Relaxed structures from a DFT study of interstitial H in amorphous In-Zn oxide (In:Zn = 5:1)

They can include metastable forms and reference structures, such as a clean host or a free molecule. Learned potentials proposed many of the starting structures, and made any amorphous part.

A periodic cell (HIn60O102Zn12, charge -1), relaxed in HSE06:
175
Lattice="13.2377 0 0 0 13.2377 0 0 0 13.2377" pbc="T T T"
H 1.143 10.405 0
In 3.179 12.912 0.008
O 11.833 1.047 0.066
O 12.07 4.322 0.104
O 1.155 13.035 0.135
O 11.031 7.237 0.281
In 5.55 8.258 0.304
O 9.246 0.928 0.441
In 2.59 4.621 0.416
O 4.957 11.895 0.423
O 0.345 8.191 0.497
In 12.976 6.205 0.637
O 6.658 1.72 0.824
O 3.581 8.903 0.829
In 7.478 13.077 0.798
In 13.035 2.619 0.925
O 3.683 1.354 1.038
In 8.967 7.098 1.038
In 11.77 9.217 1.033
O 9.14 11.547 1.143
Zn 0.868 11.495 1.244
O 4.392 3.889 1.349
O 7.593 4.313 1.312
In 10.752 12.976 1.306
O 1.942 6.117 1.74
O 1.579 3.374 1.845
In 5.768 5.374 1.773
O 6.2 9.487 1.83
O 12.209 11.363 1.766
O 9.425 8.915 2.115
O 2.599 11.7 2.199
O 7.173 6.947 2.257
In 4.647 10.959 2.268
In 2.873 7.879 2.482
O 6.736 11.978 2.503
In 7.287 2.741 2.641
In 3.565 2.428 2.745
O 12.053 2.713 2.727
O 12.682 5.77 2.741
In 8.12 10.443 2.682
O 9.776 6.159 2.776
In 10.965 4.502 3.14
O 4.475 6.629 3.07
O 12.047 9.073 3.092
O 8.086 0.894 3.245
O 11.123 0.111 3.315
In 1.366 4.761 3.408
In 5.905 8.213 3.509
O 9.17 3.421 3.62
O 5.472 1.899 3.654
O 6.411 4.501 3.743
O 1.588 8.699 3.838
O 4.165 9.375 3.758
In 8.052 5.758 3.886
In 11.876 11.389 3.915
O 2.19 1.337 3.982
In 13.167 7.502 3.987
In 10.213 8.513 3.967
In 6.398 0.068 4.117
In 13.063 1.451 4.069
In 2.503 12.517 4.1
In 9.796 1.48 4.199
O 3.312 4.047 4.233
O 4.644 12.131 4.183
O 9.783 10.671 4.288
O 0.27 12.731 4.524
O 7.088 9.697 4.604
O 0.599 3.3 4.91
O 1.128 6.109 4.92
In 4.675 5.603 4.991
O 6.395 6.917 5.082
O 10.948 4.882 5.206
O 9.046 7.251 5.159
O 11.498 2.034 5.405
Zn 5.525 2.706 5.434
O 11.696 7.95 5.416
Zn 5.603 10.881 5.389
In 2.799 9.289 5.475
O 2.202 11.285 5.718
In 2.414 2.715 5.769
O 9.504 0.236 5.95
O 12.119 10.998 6.038
O 7.014 12.307 5.973
O 7.295 2.114 6.089
In 9.037 11.415 6.138
In 12.392 3.893 6.234
O 3.566 7.153 6.221
In 7.55 8.303 6.18
O 4.122 1.759 6.377
O 5.56 4.391 6.502
In 10.564 6.435 6.455
O 4.639 9.903 6.691
In 0.568 12.211 6.722
In 1.669 6.222 6.902
O 1.121 8.493 6.907
In 12.353 9.23 7.007
O 1.366 1.087 7.141
In 7.901 3.735 7.131
O 2.568 4.334 7.145
O 8.969 9.562 7.07
In 10.811 1.284 7.198
O 12.737 5.668 7.256
In 7.775 0.597 7.411
O 8.848 5.519 7.417
Zn 4.776 8.028 7.47
Zn 3.26 0.793 7.775
O 6.63 7.765 7.93
O 11.941 2.934 8.021
O 11.15 7.744 8.001
O 12.223 0.055 8.073
O 9.236 2.316 8.167
In 4.393 3.963 8.201
O 9.052 12.286 8.266
Zn 4.568 10.835 8.44
O 1.065 10.913 8.359
O 3.57 12.477 8.824
In 0.266 1.845 8.856
O 6.851 4.098 8.91
In 7.447 6.125 8.924
In 1.806 8.903 8.875
In 9.703 9.018 8.937
O 1.304 6.78 9.04
O 3.865 8.945 9.018
O 11.424 10.199 9.049
In 12.44 6.42 9.149
O 3.944 2.171 9.168
O 6.904 0.848 9.375
In 11.133 12.236 9.474
Zn 10.517 3.129 9.654
O 4.133 5.425 9.65
Zn 4.954 0.401 9.846
O 5.882 11.574 9.774
O 1.206 3.646 9.888
O 9.003 7.281 9.957
Zn 7.314 2.622 10.141
In 1.821 11.831 10.076
In 7.899 12.181 10.096
O 1.415 0.697 10.208
O 11.401 4.967 10.326
O 8.574 10.045 10.422
O 6.254 6.748 10.525
Zn 4.536 7.814 10.476
O 11.959 1.981 10.582
In 2.288 5.621 10.552
O 11.936 7.729 10.695
O 1.167 9.551 10.733
O 12.821 11.949 10.793
In 2.671 2.326 10.891
In 12.38 9.8 10.964
O 9.804 12.751 10.952
O 9.11 2.804 11.137
In 7.486 8.304 11.075
In 12.922 3.84 11.422
Zn 5.277 5.182 11.418
O 2.982 7.391 11.505
O 4.21 0.959 11.631
In 10.474 6.53 11.551
O 3.159 11.41 11.607
O 6.357 3.507 11.706
O 5.59 9.142 11.656
In 5.27 11.191 11.746
In 13.215 0.511 11.849
O 3.562 3.956 11.943
Zn 10.083 1.22 11.962
O 7.347 11.899 12.19
O 1.042 5.391 12.251
O 0.966 2.423 12.393
O 8.835 5.816 12.521
O 11.061 10.085 12.516
In 9.04 10.561 12.538
In 2.027 8.885 12.596
In 8.19 3.846 12.7
In 5.018 2.406 13.038
O 8.124 8.654 12.968
O 5.34 6.27 13.173
